Calculated properties

RhLi7 [Fm-3m], +2.25% shear strain between [001] and [110] by PBEsol+DMFT => maximum PM-phase persistent d-shell moment 0.036 Bohr magnetons, largest instantaneous d-shell magnetic moment 0.988 Bohr magnetons, quasiparticle mass enhancement 1.043
GaInSTe [No. 46] by HSE06 => calculated min. direct gap 0.859 eV
hcp Ta [No. 194] by HSE06 => calculated E_g 0.00 eV; vs expt.: Ta (Im-3m): band gap = 0 eV (a metal, no gap)
Nb3Ta4 [No. 191] by PBEsol => lowest ω_opt(Γ) (< 0 if imaginary) 75.02 cm^-1